Calculated properties

Task: estimate the r2SCAN+rVV10//rev-vdW-DF2 result for the reaction HI* → H* + I* on Rh(111) precovered with 1.9 acac per nm² (1.57 nm² cell, acac: acetylacetonate) (remark: the same calculation in rev-vdW-DF2 missed its lab check on clean surfaces' barriers; the saddle is mainly another motion than the bond's breaking; the slab's lower magnetic state isn't used).
Answer: activation barrier from the adsorbed reactant 0.04 eV and reverse activation barrier from the separately adsorbed products 2.28 eV

Task: estimate the rev-vdW-DF2 result for the reaction Al(CH3CH(CH2)CH3)Br* → AlBr* + CH3CH(CH2)CH3* on Al-terminated D023-ZrAl3(110) (remark: this method missed its lab check).
Answer: activation barrier from the adsorbed reactant 0.47 eV

Task: estimate the r2SCAN+rVV10//rev-vdW-DF2 result for the reaction cyclo[CCCH2CH2CCHCH2CH2]* → cyclo[CCCH2CH2CCCH2CH2]* + H* on Ir(100) (remark: the same calculation in rev-vdW-DF2 missed its lab check).
Answer: activation barrier from the adsorbed reactant 0.20 eV

Q: What does r2SCAN+rVV10//rev-vdW-DF2 give for the reaction Ru(C2H5)Cp(CO)2* → RuCp(CO)2* + C2H5* on Ru(0001) precovered with 5.0 C2H5 per nm² (1.59 nm² cell) (remark: the same calculation in rev-vdW-DF2 missed its lab check on clean surfaces' barriers; the layer rearranges into a higher form than its reference, and a lower one may exist; the search may have missed a lower arrangement of the layer)?
A: The activation barrier from the adsorbed reactant is 0.74 eV.